Simulation summary

[SCAN] Hf2 O8 Ti1 W1 [Cmm2, orthorhombic], uniaxial strain ∥ [001]: -3.6%: calculated electronic band gap = 0.0 eV
[PBEsol] Au5 Ba1 [P6/mmm, hexagonal]: calculated electronic band gap = 0.0 eV [measured: band gap = 0 eV (a metal, no gap)]
[PBEsol] dolomite-type MgCdC₂O₆: calculated electronic band gap = 3.8 eV
[PBE] B1 In1 N2 [P-4m2, tetragonal]: calculated electronic band gap = 0.7 eV
[B3LYP] As4 Cd2 Ge1 Sn1 [I-4, tetragonal] (remark: doubtful: the run may have ended in a false, metastable or unconverged electronic or spin state): calculated electronic band gap = 0.2 eV
[HSE06@PBE] Ga3 In1 S4 [P3m1, trigonal], at the lattice parameters of InGa₃Se₄: calculated electronic band gap = 1.4 eV
[HSE06@PBE] Al1 Ge1 Na3 Se1 [Ima2, orthorhombic]: calculated electronic band gap = 0.9 eV
[HSE06@PBE] cadmoselite (CdSe): calculated electronic band gap = 1.4 eV [measured: band gap = 1.74 eV (hexagonal)]
[LDA] Ga4 Hg4 S1 Se7 [P3m1, trigonal], at the lattice parameters of In₄Ga₄SSe₇: calculated electronic band gap = 0.0 eV
[PBE] Al5 Cu1 W2 [P4/mmm, tetragonal], biaxial ε∥ = -0.8%, (110) plane: calculated electronic band gap = 0.0 eV
[LDA] Al2 Ga1 In1 N8 Sc4 [Cmmm, orthorhombic]: calculated electronic band gap = 0.7 eV
[HSE06@PBE] Al1 In1 N2 [Cm, monoclinic]: calculated electronic band gap = 2.3 eV [measured: Al0.5In0.5N (alloy, wurtzite, P63mc): optical gap = 2.56 eV (film, sputtered on sapphire, degenerate n-type 10^20-10^21 cm-3, Burstein-Moss shifted)]
[PBE0@PBE] Hf1 O8 Zr3 [Amm2, orthorhombic]: calculated electronic band gap = 6.9 eV
[PBE] Fe [I4/mmm, tetragonal], biaxial ε∥ = +1%, (001) plane: calculated electronic band gap = 0.0 eV [measured: unstrained Fe (Im-3m): band gap = 0 eV (a metal, no gap)]
[PBEsol] Al1 As3 Ga1 In1 [P3m1, trigonal], at the lattice parameters of InGaAlSb₃: calculated electronic band gap = 0.0 eV
[r²SCAN+D3(BJ)] As1 I3 [R-3, rhombohedral], at p = 2 GPa: calculated electronic band gap = 2.1 eV [measured: As1 I3 (R-3) at ambient pressure: band gap = 2.08 eV (293 K, indirect, optical absorption)]